* orthorhombic Al2 Hf1 Pd8 [Immm, No. 71]: PET-MAD-S 1.6 (machine-learned potential) formation enthalpy -0.74 eV atom⁻¹
* HfIrAl2 [Cmcm]: PET-OMat-S (machine-learned potential) formation enthalpy -0.78 eV atom⁻¹
* tetragonal Ga1 Hf2 In4 [P4/mbm, No. 127]: DFT (LDA) (remark: doubtful: it includes the strain energy of another functional's geometry) formation enthalpy -0.25 eV atom⁻¹
* monoclinic Sn2 Ta1 Te8 V1 [P2/m, No. 10]: vdW-DF-cx (remark: doubtful: it includes the strain energy of another functional's geometry) formation enthalpy -0.20 eV atom⁻¹
* Sr3CaS4 [P4/mmm]: vdW-DF2 (remark: doubtful: it includes the strain energy of another functional's geometry) formation enthalpy -2.44 eV atom⁻¹
* hexagonal As2 Ba3 Sb1 [P-62m, No. 189]: BEEF-vdW formation enthalpy -1.07 eV atom⁻¹
* orthorhombic Pd2 Se3 [Pbcn, No. 60]: r²SCAN+SOC (remark: doubtful: it includes the strain energy of another functional's geometry) formation enthalpy -0.29 eV atom⁻¹
* rhombohedral Al1 Ga1 O2 Zr12 [R-3, No. 148]: SevenNet-0 (machine-learned potential) formation enthalpy -0.71 eV atom⁻¹